First-principles data

According to r2SCAN+rVV10, the reaction Si-H* + Ta(OEt)5 → Si-Ta(OEt)4* + EtOH (ligand exchange on a hydrogen-ended surface) on Si(100)-2×1 fully terminated by H–Si–Si–H dimers (cell area 1.18 nm²) has a zero-point energy correction to the adsorption energy before reaction of 0.00 eV and a zero-point energy correction to the reaction energy (separated reactants to separated products) of 0.08 eV. At the HSE level, a substitutional Ga impurity at the Al site next to a substitutional Zr impurity at the Al site (Ga_{Al}–Zr_{Al}) in α-Al2O3 (charge 0, spin 1/2, about C1 symmetry, nucleus: Ga with 6 O at 1.89 to 2.08 Å, part of the defect, 2.85 Å from the atom with the most spin) (remark: this charge is never the stable one; the isotropic part lacks core polarization) shows a gallium-69 contact hyperfine constant of -8.51 MHz and a dipolar hyperfine coupling T(⁶⁹Ga) (A∥ = A_iso + 2T) of 0.88 MHz. At the r²SCAN level, the recoil ejection of CuCl from the surface of initially bare Cu(100), then modified (added Cl: 1.0 per nm²) (kick along the outward normal to the group CuCl as a whole with ligands that it shared with its neighbours, which has 8 Cu-Cu and 3 Cl-Cu bonds to the surface and whose Cu lies 1.67 Å below the highest atom, 1.01 nm² cell at 0 K) (remark: this method missed its lab check on differences between elements' cohesive energies) shows an energy required to fully detach neutral CuCl without re-optimisation of either fragment of 5.11 eV. At the DD-PBE0 level, La on the Hf sublattice at the (110) twin boundary of monoclinic HfO2 (charge -1, GB area of 1.15 nm² per solute atom) (remark: not checked against measurements; no finite-size charge correction) shows a lowest segregation energy, referenced to a substitutional site in bulk HfO2 (negative values favour segregation) of -0.79 eV. At the HSE06 on r2SCAN geometries level, an O atom (neighbours Ga at 1.89 Å (which has 4 O), Ga at 1.94 Å (5 O), Ga at 1.95 Å (4 O); 3.29 Å from the defect) at an O vacancy (charge +2; the missing O was bonded to 1 In and 2 Ga; nearest metals Ga at 2.1 Å, Ga at 2.3 Å, In at 3.2 Å, In at 3.4 Å and Ga at 3.5 Å) in amorphous multicomponent oxide with In, Ga and Zn cations in a mole ratio of 1:2:1 (remark: such values missed their lab check; a learned potential made the glass; the structure isn't a minimum in HSE06; includes a lasting rearrangement of the glass) shows a ¹⁷O QCC (C_Q) of 6.07 MHz and an EFG tensor asymmetry of 0.52. At the HSE level, a substitutional F impurity at the N site next to a substitutional Fe impurity at the Ga site (F_{N}–Fe_{Ga}) in GaN (charge +2, spin 5/2, about Cs symmetry, nucleus: Fe with 3 N at 1.91 to 1.92 Å and 1 F at 2.10 Å, part of the defect and with the most spin) (remark: transition-metal guests' couplings missed their lab check; the orbital term is left out, and may be large) shows a ⁵⁷Fe hyperfine coupling constant A_1 (principal values A_1, A_2, A_3 in order of increasing magnitude) of -7.72 MHz, a ⁵⁷Fe principal HFCC (middle of the three by magnitude) of -7.81 MHz, a ⁵⁷Fe hyperfine A-tensor principal value (largest in magnitude) of -8.33 MHz and a core spin-polarisation part of the isotropic HFCC a_iso of ⁵⁷Fe of -27.2 MHz. At the rev-vdW-DF2 level, one Ni atom in Mo(100) (substitutional site, top surface layer) shows a vertical position of Ni above the clean surface's outermost atoms of -0.21 angstrom, a Ni offset from the lattice site of 0.30 angstrom, a closest nickel–molybdenum contact distance of 2.56 angstrom, a Bader effective charge of Ni of -0.46 e and a largest shift in a host atom's position of 0.27 angstrom. According to r2SCAN+rVV10, monoclinic (P21/c) HfO2 with Ag on 6.25% of the cation sites and compensating vacancies on 4.69% of the O sites (stress-free, one quasi-random Hf30Ag2O61 cell) (remark: not checked against measurements) has a mean optical dielectric constant of 4.58. At the r2SCAN+rVV10 level, a shorted capacitor of wurtzite AlN (0001) between Pt(111) electrodes (8 cation planes thick, fcc Pt strained to fit the film, abrupt single-domain model, with 1 N added for each outermost cation at its top interface, polarized away from the top interface, at the interface that the polarization points toward) (remark: not checked against measurements; an electrode reconstructed) shows a N_contacts/A for Al(film)–Pt(electrode) of 28.0 per nm², a d_min(Al_film–Pt_electrode) of 2.48 angstrom and an average Al–Pt contact length (Al in the film, Pt in the electrode) of 2.75 angstrom. According to HISS, a near-interface V_Al in a pseudomorphic Al0.5Ga0.5N/GaN(0001) heterostructure (GaN (000-1) N-face against Al0.5Ga0.5N, interface 2, 6.0 Å into Al0.5Ga0.5N, site bonded to 4 N) (remark: one site in one model; shallow levels aren't counted; the defect moves or rebonds away from this site; a broken-symmetry spin state) has a lowest-energy charge state with the Fermi level at the GaN valence band edge of 4 e and a q(E_F = E_CBM), GaN of -3 e. At the r2SCAN with semicore states level, a Ga atom (bonded to 4 O at 1.81 to 1.89 Å) in amorphous multicomponent oxide with In, Ga and Zn cations in a mole ratio of 1:4:1 (pristine, quenched model 4) (remark: such values missed their lab check; a learned potential made the glass) shows a ⁷¹Ga quadrupole coupling C_Q (eQV_zz/h) of 20.6 MHz. At the HSE level, a Si vacancy near the interface of nitrided SiO2 on Si0.75Ge0.25(110) strained to Si (z = 2.7 Å into Si0.75Ge0.25, with z = 0 at interface 1, site surrounded by 2 Ge and 2 Si nearest neighbours) (remark: one site in one model; one charge is only metastable; a nearby site is lower; a lower state of another sort isn't counted; includes a wider rearrangement of the stack; its rebonding leaves an atom further out short of a bond; not converged with the cell's size; this method missed its lab check) shows a (+2/+1) charge transition level above the VBM of Si0.75Ge0.25 of -0.28 eV, an E_C − E_t (+2/+1, Si0.75Ge0.25) of 1.17 eV, an E_t − E_v (+2/+1), a-SiO2 of 3.49 eV and an E_CBM(a-SiO2) − ε(+2/+1) of 3.98 eV.